DFT results

With r²SCAN, we obtain for Zn2GeSiN4 (space group Pmn21) a ρ of 5.54 g/cm^3, a formation energy ΔEcp relative to the most competing phases of 40 meV/atom and a cohesion energy of 4.44 eV atom⁻¹.
With r²SCAN, we obtain for Al5Sb3Te3 (space group Cm, monoclinic) (temperature: 300) a lattice contribution to the c-axis thermal conductivity at 300 K from Boltzmann transport theory at the r2SCAN level of 10.06 W m⁻¹ K⁻¹.